DFT results

At the HSE06 level, tungsten substituting for indium near the interface of amorphous HfO2 on amorphous In3GaZn2O8 (0.7 Å from interface 2 in a-In3GaZn2O8, coordinated by 6 O) (remark: one site in one model; shallow levels aren't counted; includes a wider rearrangement of the stack) shows a thermodynamically stable charge state for all Fermi levels in the gap of amorphous In3GaZn2O8 of 3 e.